Relaxed structures from a DFT study of Bi on P's site at the In core of the 90° Shockley partial in InP (F-43m)

They can include metastable forms and reference structures, such as a clean host or a free molecule. Learned potentials proposed many of the starting structures, and made any amorphous part.

The defect in the dipole's cell (BiIn288P287, charge +1, net moment 1 μB), relaxed in r2SCAN:
576
Lattice="20.4103 -20.5032 0.021 22.9027 20.5032 -0.0398 0 0 16.707" pbc="T T T"
P 21.251 -17.522 0.015
In 23.64 -16.657 0.019
P 16.286 -14.094 0.023
P 23.526 -14.1 0.015
In 18.703 -13.241 0.014
In 25.906 -13.206 0.023
P 11.417 -10.688 0.022
P 18.675 -10.677 0.007
P 25.88 -10.657 0.012
In 13.841 -9.822 0.021
In 21.088 -9.825 0.006
In 28.277 -9.804 0.021
P 28.302 -7.254 0.007
P 13.888 -7.247 0.019
In 8.945 -6.408 0.011
In 16.322 -6.398 0.007
In 30.703 -6.416 0.012
P 37.696 -3.912 -0.005
P 16.453 -3.833 0.01
In 18.909 -2.99 -0.002
P 19.325 -0.45 0
P 36.893 2.935 0.005
P 22.064 2.991 -0.012
P 15.017 3.13 -0.007
In 39.305 3.848 -0.013
In 17.4 3.926 -0.011
P 31.885 6.346 0.028
P 24.595 6.419 -0.013
P 17.447 6.463 0.001
In 34.31 7.23 -0.005
In 19.842 7.301 -0.011
In 27.02 7.257 -0.008
P 12.65 9.827 -0.018
P 19.841 9.848 -0.002
P 27.049 9.819 -0.011
In 15.048 10.659 0.023
In 22.24 10.699 -0.013
In 29.47 10.662 0.002
P 29.434 13.229 -0.019
P 22.186 13.254 -0.014
In 17.396 14.049 -0.01
In 24.589 14.102 -0.023
P 24.465 16.659 -0.034
In 19.645 17.501 -0.026
In 14.588 0.619 0.135
In 31.879 3.764 0.086
P 15.007 13.2 0.072
In 33.193 -3.075 0.254
P 33.942 -0.608 0.863
In 12.074 0.709 1.346
P 35.997 -0.619 1.755
P 12.704 -3.714 2.035
P 30.019 -0.494 1.961
P 22.962 -0.437 2.022
In 25.399 0.446 1.961
P 25.71 2.992 2.048
P 11.459 3.118 2.006
In 13.816 4.022 2.039
P 22.903 20.068 2.034
P 17.646 -17.51 2.103
In 20.053 -16.652 2.103
P 19.921 -14.096 2.1
P 27.106 -14.083 2.098
In 15.028 -13.281 2.111
In 22.323 -13.242 2.098
P 15.034 -10.698 2.114
P 22.286 -10.685 2.092
P 29.454 -10.685 2.1
In 31.857 -9.875 2.087
In 10.214 -9.8 2.113
In 17.46 -9.839 2.098
In 24.683 -9.819 2.097
P 17.514 -7.271 2.096
P 24.715 -7.265 2.084
P 31.841 -7.346 2.084
P 10.225 -7.214 2.097
In 19.94 -6.417 2.088
In 27.114 -6.412 2.085
In 12.658 -6.313 2.07
P 5.202 -3.851 2.097
P 20.092 -3.856 2.082
P 27.215 -3.857 2.06
In 36.513 -3.128 2.099
In 7.622 -2.996 2.104
In 22.519 -2.975 2.064
In 29.615 -3.033 2.069
In 15.237 -2.949 2.085
P 15.803 -0.428 2.122
In 4.781 0.425 2.113
In 18.224 0.439 2.108
In 40.885 0.445 2.055
P 4.428 2.972 2.085
P 18.487 2.992 2.09
In 35.548 3.703 2.082
In 28.17 3.815 2.054
In 6.793 3.875 2.068
In 20.895 3.86 2.079
P 35.508 6.304 2.074
P 20.999 6.416 2.081
P 28.241 6.382 2.071
P 13.855 6.538 2.08
In 30.678 7.22 2.12
In 9.081 7.279 2.087
In 16.267 7.308 2.088
In 23.405 7.277 2.078
P 16.253 9.843 2.107
P 23.429 9.835 2.079
P 30.701 9.802 2.09
In 18.646 10.692 2.089
In 25.841 10.681 2.077
P 18.587 13.239 2.092
P 25.799 13.242 2.071
In 20.976 14.1 2.077
In 28.213 14.089 2.072
P 20.846 16.654 2.066
In 23.234 17.516 2.053
In 34.225 -6.525 2.208
P 7.232 -0.441 2.154
P 33.031 2.877 2.228
P 34.163 -3.994 2.378
In 32.335 0.405 2.59
In 28.82 0.422 4.01
In 37.081 0.416 4.031
P 30.628 -4.07 4.14
In 26.078 -2.982 4.145
P 26.428 -0.437 4.112
P 39.577 -0.433 4.062
In 21.83 0.439 4.132
In 39.294 3.828 4.14
In 24.51 3.853 4.142
P 24.442 16.645 4.146
In 19.633 17.532 4.142
P 21.253 -17.521 4.191
In 23.646 -16.66 4.189
P 16.279 -14.113 4.191
P 23.516 -14.109 4.187
In 18.696 -13.254 4.185
In 25.905 -13.25 4.187
P 11.418 -10.699 4.199
P 18.674 -10.692 4.184
P 25.856 -10.702 4.181
In 28.25 -9.865 4.183
In 13.825 -9.782 4.191
In 21.085 -9.836 4.18
P 21.132 -7.276 4.174
P 28.241 -7.328 4.173
P 13.848 -7.189 4.187
In 30.654 -6.587 4.18
In 8.977 -6.377 4.191
In 16.305 -6.397 4.179
In 23.536 -6.405 4.169
P 37.692 -3.882 4.211
P 8.95 -3.8 4.178
P 16.433 -3.833 4.173
P 23.672 -3.849 4.156
In 3.942 -3.012 4.183
In 11.438 -3.014 4.18
In 18.901 -2.983 4.165
P 3.579 -0.463 4.163
P 19.413 -0.457 4.156
Bi 11.502 -0.158 4.187
In 1.16 0.432 4.163
In 8.492 0.552 4.162
In 14.707 0.584 4.172
P 29.355 2.94 4.166
P 7.981 3.047 4.167
P 22.088 2.99 4.153
P 36.856 2.964 4.154
P 14.892 3.112 4.17
In 10.355 3.894 4.173
In 17.328 3.881 4.171
P 31.876 6.343 4.232
P 10.291 6.441 4.168
P 17.415 6.431 4.18
P 24.609 6.412 4.158
In 34.311 7.214 4.169
In 12.661 7.333 4.172
In 19.817 7.277 4.17
In 27.032 7.256 4.159
P 19.829 9.829 4.176
P 27.06 9.821 4.162
P 12.641 9.859 4.173
In 15.056 10.641 4.205
In 22.227 10.687 4.169
In 29.481 10.674 4.174
P 22.172 13.242 4.166
P 29.46 13.247 4.159
In 17.391 14.07 4.187
In 24.574 14.089 4.158
In 31.854 3.763 4.312
P 15.024 13.171 4.253
In 32.918 -3.123 4.452
P 32.224 -0.637 5.04
P 30.161 -0.646 5.91
P 20.093 -3.853 6.249
P 27.169 -3.897 6.243
In 29.566 -3.137 6.214
In 7.619 -2.997 6.249
In 22.52 -2.976 6.247
P 36.1 -0.478 6.176
P 7.228 -0.445 6.163
P 15.809 -0.429 6.217
P 22.929 -0.436 6.25
In 4.779 0.424 6.215
In 18.233 0.437 6.214
In 40.804 0.43 6.167
In 25.345 0.456 6.234
P 4.432 2.971 6.248
P 18.492 2.99 6.246
P 25.686 2.998 6.242
In 28.134 3.84 6.233
In 20.902 3.856 6.237
In 9.082 7.279 6.25
In 23.41 7.27 6.246
P 25.798 13.236 6.245
In 28.212 14.084 6.246
P 20.83 16.662 6.235
In 23.218 17.52 6.229
P 22.845 20.068 6.179
P 17.61 -17.518 6.272
In 20.024 -16.664 6.27
P 19.905 -14.106 6.276
P 27.108 -14.085 6.274
In 22.308 -13.252 6.272
In 15.07 -13.239 6.28
P 15.05 -10.667 6.27
P 22.274 -10.695 6.271
P 29.454 -10.683 6.27
In 31.854 -9.863 6.294
In 10.218 -9.807 6.292
In 17.474 -9.824 6.272
In 24.671 -9.833 6.264
P 17.52 -7.26 6.262
P 24.697 -7.281 6.26
P 31.837 -7.332 6.293
P 10.227 -7.218 6.284
In 19.945 -6.412 6.261
In 27.097 -6.447 6.26
In 12.658 -6.311 6.303
P 5.2 -3.856 6.269
P 12.702 -3.71 6.329
In 36.482 -3.018 6.284
In 15.235 -2.949 6.262
P 11.456 3.116 6.34
In 35.639 3.821 6.286
In 6.798 3.872 6.272
In 13.813 4.017 6.302
P 21.002 6.413 6.254
P 28.231 6.4 6.256
P 35.558 6.387 6.259
P 13.854 6.533 6.261
In 30.667 7.241 6.305
In 16.263 7.307 6.275
P 16.25 9.842 6.298
P 23.431 9.829 6.254
P 30.698 9.815 6.271
In 18.643 10.688 6.265
In 25.844 10.674 6.251
P 18.586 13.233 6.271
In 20.969 14.108 6.251
In 34.23 -6.512 6.355
P 33.211 2.94 6.398
P 34.169 -3.982 6.455
In 33.75 0.442 6.78
In 12.067 0.719 7.046
P 26.63 -0.435 8.243
In 29.134 0.422 8.161
In 14.594 0.619 8.205
In 23.629 -16.662 8.349
In 25.9 -13.217 8.347
P 25.87 -10.67 8.35
In 28.266 -9.82 8.349
P 28.281 -7.275 8.349
In 23.539 -6.401 8.35
P 30.729 -3.897 8.34
P 16.455 -3.834 8.336
P 23.682 -3.84 8.338
In 18.911 -2.99 8.337
In 26.091 -2.96 8.33
P 19.328 -0.451 8.326
P 3.594 -0.442 8.304
P 39.734 -0.444 8.301
In 1.149 0.425 8.301
In 21.747 0.441 8.324
In 37.31 0.371 8.271
P 22.065 2.988 8.332
P 29.397 2.965 8.295
P 15.019 3.13 8.346
In 39.29 3.838 8.337
In 17.401 3.927 8.346
In 24.49 3.861 8.329
P 24.597 6.415 8.341
In 19.842 7.301 8.346
In 27.022 7.252 8.346
P 27.049 9.815 8.345
In 22.238 10.7 8.342
P 29.434 13.226 8.341
P 22.18 13.254 8.337
In 24.583 14.101 8.333
P 24.454 16.658 8.315
In 19.624 17.508 8.329
P 21.238 -17.525 8.351
P 16.283 -14.102 8.372
P 23.519 -14.106 8.353
In 18.698 -13.245 8.368
P 11.419 -10.696 8.385
P 18.673 -10.681 8.365
In 13.841 -9.824 8.368
In 21.085 -9.827 8.359
P 21.129 -7.265 8.355
P 13.888 -7.247 8.355
In 8.944 -6.407 8.367
In 16.323 -6.4 8.354
In 30.679 -6.444 8.368
P 37.671 -3.89 8.367
P 8.849 -3.844 8.364
In 3.956 -2.991 8.359
In 11.268 -2.956 8.393
In 8.133 0.423 8.353
P 36.882 2.927 8.354
P 7.938 2.99 8.362
In 10.267 3.969 8.394
P 31.886 6.343 8.389
P 10.251 6.496 8.366
P 17.447 6.463 8.357
In 34.315 7.22 8.358
In 12.658 7.295 8.364
P 12.649 9.824 8.355
P 19.84 9.847 8.353
In 15.045 10.663 8.388
In 29.47 10.659 8.359
P 14.999 13.202 8.435
In 17.379 14.071 8.355
In 31.883 3.76 8.45
In 33.111 -3.057 8.579
P 10.496 -0.484 8.622
P 33.821 -0.646 9.108
P 35.975 -0.529 10.241
P 15.689 -0.391 10.309
In 25.38 0.44 10.329
In 20.04 -16.655 10.446
P 19.92 -14.099 10.45
P 27.079 -14.057 10.437
In 22.321 -13.245 10.443
P 22.284 -10.688 10.443
P 29.442 -10.639 10.447
In 24.681 -9.824 10.441
P 24.71 -7.271 10.436
P 31.846 -7.335 10.441
In 12.667 -6.354 10.421
In 19.938 -6.407 10.444
In 27.107 -6.417 10.432
P 27.205 -3.864 10.42
P 12.744 -3.769 10.37
P 20.081 -3.844 10.438
In 22.513 -2.974 10.422
In 29.603 -3.037 10.427
In 15.24 -2.931 10.4
P 29.997 -0.499 10.35
P 22.928 -0.432 10.397
In 4.68 0.429 10.442
In 18.139 0.441 10.382
In 40.89 0.437 10.395
P 4.38 2.981 10.427
P 18.495 2.984 10.431
P 25.706 2.986 10.404
In 28.17 3.809 10.41
In 6.737 3.902 10.416
In 13.82 3.898 10.438
In 20.9 3.855 10.425
P 35.515 6.291 10.433
P 13.835 6.442 10.447
P 21 6.412 10.434
P 28.243 6.379 10.427
In 9.041 7.336 10.428
In 16.237 7.272 10.445
In 23.405 7.277 10.431
P 23.432 9.835 10.432
P 30.702 9.801 10.449
In 18.632 10.679 10.442
In 25.843 10.686 10.431
P 18.579 13.229 10.442
P 25.803 13.247 10.424
In 20.967 14.095 10.427
In 28.217 14.102 10.428
P 20.84 16.647 10.411
In 23.224 17.514 10.402
P 22.904 20.066 10.367
P 17.637 -17.515 10.451
In 15.032 -13.287 10.465
P 15.039 -10.702 10.46
In 31.857 -9.863 10.451
In 10.212 -9.798 10.473
In 17.46 -9.83 10.455
P 17.51 -7.256 10.453
P 10.224 -7.208 10.456
P 5.208 -3.84 10.457
In 36.506 -3.018 10.464
In 7.616 -2.928 10.461
P 7.087 -0.405 10.504
P 11.416 3.079 10.48
In 35.568 3.682 10.456
In 30.681 7.216 10.481
P 16.24 9.815 10.465
In 34.223 -6.483 10.564
P 33.044 2.859 10.584
P 34.163 -3.955 10.7
In 32.341 0.378 10.903
In 10.941 0.602 10.875
In 37.23 0.413 12.335
In 28.807 0.425 12.387
P 21.228 -17.521 12.542
In 23.616 -16.653 12.539
P 16.294 -14.104 12.546
P 23.506 -14.102 12.54
In 18.707 -13.245 12.539
In 25.891 -13.236 12.537
P 18.68 -10.682 12.538
P 25.851 -10.689 12.534
In 13.836 -9.798 12.542
In 21.092 -9.831 12.534
In 28.238 -9.837 12.535
P 21.133 -7.271 12.529
P 28.242 -7.305 12.527
P 13.862 -7.21 12.537
In 30.657 -6.57 12.531
In 16.302 -6.364 12.532
In 23.54 -6.407 12.525
In 9.019 -6.28 12.541
P 30.641 -4.054 12.497
P 37.709 -3.872 12.54
P 16.411 -3.786 12.526
P 23.668 -3.85 12.515
P 9.043 -3.662 12.524
In 3.933 -3.001 12.533
In 11.607 -3.006 12.535
In 18.884 -2.964 12.518
In 26.077 -2.988 12.508
P 12.446 -0.554 12.525
P 3.532 -0.458 12.519
P 19.269 -0.419 12.51
P 26.416 -0.442 12.478
P 39.711 -0.43 12.473
In 1.131 0.432 12.514
In 21.729 0.439 12.485
In 14.784 0.459 12.519
In 8.446 0.612 12.465
P 29.355 2.941 12.525
P 14.95 3.003 12.522
P 22.077 2.985 12.507
P 36.887 2.962 12.53
P 7.886 3.122 12.521
In 39.307 3.836 12.501
In 17.348 3.863 12.523
In 24.503 3.852 12.494
In 10.231 4.058 12.503
P 17.411 6.411 12.532
P 24.612 6.415 12.51
P 10.251 6.568 12.523
In 34.315 7.211 12.52
In 12.667 7.32 12.523
In 19.811 7.268 12.521
In 27.035 7.269 12.51
P 19.826 9.819 12.525
P 27.075 9.84 12.514
P 12.649 9.851 12.527
In 22.224 10.683 12.52
In 29.498 10.71 12.526
P 22.172 13.237 12.515
P 29.5 13.296 12.51
In 17.394 14.083 12.533
In 24.572 14.089 12.509
P 24.438 16.643 12.495
In 19.658 17.534 12.5
P 11.422 -10.701 12.552
P 31.883 6.328 12.59
In 15.056 10.651 12.557
P 15.027 13.183 12.6
In 31.866 3.742 12.666
In 32.936 -3.107 12.787
P 32.261 -0.622 13.421
P 30.188 -0.628 14.272
In 11.14 0.604 14.31
P 36.189 -0.473 14.486
P 7.165 -0.389 14.487
P 17.626 -17.513 14.639
In 20.034 -16.656 14.637
P 19.915 -14.099 14.634
P 27.084 -14.045 14.64
In 15.079 -13.235 14.633
In 22.318 -13.246 14.634
P 15.056 -10.664 14.63
P 22.282 -10.69 14.627
P 29.446 -10.627 14.629
In 10.214 -9.799 14.635
In 17.476 -9.811 14.623
In 24.679 -9.829 14.627
In 31.858 -9.844 14.637
P 24.707 -7.277 14.617
P 31.849 -7.311 14.64
P 10.224 -7.208 14.629
P 17.516 -7.243 14.613
In 19.943 -6.401 14.613
In 27.107 -6.439 14.622
P 27.191 -3.889 14.604
P 5.22 -3.834 14.61
P 20.078 -3.84 14.602
In 29.59 -3.116 14.571
In 22.508 -2.974 14.601
In 36.521 -3.018 14.618
In 7.631 -2.927 14.588
P 22.883 -0.43 14.586
In 4.737 0.438 14.561
In 18.145 0.441 14.647
In 40.895 0.442 14.555
In 25.306 0.459 14.578
P 4.393 2.984 14.606
P 18.499 2.985 14.611
P 25.677 2.999 14.596
P 11.406 3.105 14.563
In 28.126 3.848 14.582
In 35.664 3.836 14.632
In 6.742 3.917 14.62
In 13.826 3.902 14.606
In 20.906 3.854 14.596
P 13.835 6.443 14.601
P 21.003 6.412 14.605
P 28.228 6.407 14.607
P 35.565 6.398 14.615
In 30.666 7.243 14.649
In 9.046 7.347 14.614
In 16.238 7.272 14.623
In 23.41 7.274 14.597
P 16.24 9.815 14.643
P 23.435 9.833 14.604
P 30.697 9.82 14.62
In 18.635 10.669 14.613
In 25.848 10.683 14.601
P 18.589 13.216 14.611
P 25.808 13.247 14.594
In 20.972 14.095 14.604
In 28.222 14.105 14.592
P 20.845 16.648 14.591
In 23.229 17.515 14.587
P 22.91 20.067 14.579
In 34.242 -6.494 14.703
In 12.668 -6.36 14.657
P 12.748 -3.774 14.695
In 15.243 -2.927 14.652
P 15.691 -0.385 14.734
P 34.198 -3.955 14.799
P 33.238 2.93 14.765
In 33.883 0.449 15.114
P 10.494 -0.497 16.477
In 29.117 0.434 16.497
In 37.376 0.399 16.546
P 26.62 -0.43 16.575
P 29.392 2.973 16.643
P 21.131 -7.263 16.703
In 23.541 -6.399 16.702
P 30.784 -3.855 16.696
P 8.851 -3.844 16.696
P 23.684 -3.839 16.685
In 3.968 -2.988 16.705
In 11.276 -2.976 16.676
In 26.093 -2.956 16.679
P 3.643 -0.434 16.702
P 39.772 -0.447 16.659
In 1.197 0.431 16.701
In 8.134 0.445 16.675
In 21.741 0.444 16.682
P 7.936 3.004 16.68
In 24.488 3.865 16.685
In 10.267 3.976 16.667
P 10.253 6.501 16.677
In 12.66 7.298 16.683
